We ran r2SCAN on MnFe2Pd3Ni6 intermetallic [Pmm2, #25] (remark: doubtful: it includes the strain energy of another functional's geometry) and found that its formation energy is -0.16 eV/atom.
When InScO3 [P3m1] (+2.4% biaxial strain in the (11-20) plane) is calculated with HSE06, the theoretical smallest direct gap is 3.472 eV.
When the hafnium titanium oxide Hf3TiO8 [P4/mmm, #123] is calculated with MACE-MPA-0 (machine-learned potential), the formation energy is -3.46 eV/atom.
We ran PBEsol on LiAg intermetallic [Cmcm, #63] and found that its density of states within about 0.2 eV of the Fermi level is 0.270 states/eV per atom and its mean Fermi velocity is 9.624 10⁵ m/s.